Computed values

## gallium(III) phosphide (space group F-43m), Te_P at the P core of the Lomer edge dislocation, Burgers vector 1/2⟨110⟩, line along ⟨110⟩, glide plane (001), core structure: 5/7 ring, one defect per 15.4 Å of line
r²SCAN results
remark: the crystal between the cell's cores is strongly sheared
distance from Te to its nearest atom (in the bulk, charge +1): 2.64 Å
Löwdin charge of Te (in the bulk, charge +1): 0.32 e

## gallium(III) antimonide (space group F-43m), Te_Sb at the Sb core of the 90° Shockley partial dislocation, Burgers vector 1/6⟨112⟩, line along ⟨110⟩, glide plane (111), core structure: glide set, with the double-period reconstruction, one defect per 17.3 Å of line
r²SCAN results
distance from Te to its nearest atom (in the bulk, charge +1): 2.76 Å
Löwdin charge of Te (in the bulk, charge +1): 0.28 e